| crystal | symmetry | case | method | remark | result |
|---|---|---|---|---|---|
| RhSi | Pnma | Al on Si's site | RPBE | not checked against measurements | formation energy relative to that of Al's most stable site (extreme Rh-rich limit, where a native defect costs no energy) 0.00 eV; formation energy relative to that of Al's most stable site (extreme Si-rich limit, where a native defect costs no energy) 1.17 eV; formation energy relative to that of Al's most stable site (chemical potentials midway between their two extremes) 0.00 eV |
| Ni2Si | Pnma, no. 62 | Al atom occupying a Ni lattice site, Ni 4c site with nearest-neighbor Si at 2.29 Å | PBEsol | not checked against measurements | formation energy relative to that of Al's most stable site (extreme Ni-rich limit, where a native defect costs no energy) 2.82 eV; formation energy relative to that of Al's most stable site (extreme Si-rich limit, where a native defect costs no energy) 0.37 eV; formation energy relative to that of Al's most stable site (chemical potentials midway between their two extremes) 1.19 eV |
| RuSi | Pm-3m, no. 221 | Al atom occupying a Ru lattice site | PBEsol | not checked against measurements | formation energy relative to that of Al's most stable site (extreme Ru-rich limit, where a native defect costs no energy) 3.82 eV; formation energy relative to that of Al's most stable site (extreme Si-rich limit, where a native defect costs no energy) 0.71 eV; formation energy relative to that of Al's most stable site (chemical potentials midway between their two extremes) 2.27 eV |
| CoSi | P213, no. 198 | Al atom occupying a Si lattice site | PBEsol | not checked against measurements | formation energy relative to that of Al's most stable site (extreme Co-rich limit, where a native defect costs no energy) 0.00 eV; formation energy relative to that of Al's most stable site (extreme Si-rich limit, where a native defect costs no energy) 0.00 eV; formation energy relative to that of Al's most stable site (chemical potentials midway between their two extremes) 0.00 eV |
| PtSi | Pnma, no. 62 | Al atom occupying a Pt lattice site | r2SCAN | not checked against measurements; the crystal distorts easily, so it may depend on the cell | formation energy relative to that of Al's most stable site (extreme Pt-rich limit, where a native defect costs no energy) 2.44 eV; formation energy relative to that of Al's most stable site (extreme Si-rich limit, where a native defect costs no energy) 1.33 eV; formation energy relative to that of Al's most stable site (chemical potentials midway between their two extremes) 1.88 eV |
| NiSi2 | Fm-3m, no. 225 | Al atom occupying a Si lattice site | RPBE | not checked against measurements; the real crystal may never be dilute in its defects | formation energy relative to that of Al's most stable site (extreme Ni-rich limit, where a native defect costs no energy) 0.00 eV; formation energy relative to that of Al's most stable site (extreme Si-rich limit, where a native defect costs no energy) 0.00 eV; formation energy relative to that of Al's most stable site (chemical potentials midway between their two extremes) 0.00 eV |
| TiSi2 | Cmcm, no. 63 | Al atom occupying a Ti lattice site | r2SCAN | not checked against measurements | formation energy relative to that of Al's most stable site (extreme Ti-rich limit, where a native defect costs no energy) 4.08 eV; formation energy relative to that of Al's most stable site (extreme Si-rich limit, where a native defect costs no energy) 0.43 eV; formation energy relative to that of Al's most stable site (chemical potentials midway between their two extremes) 2.25 eV |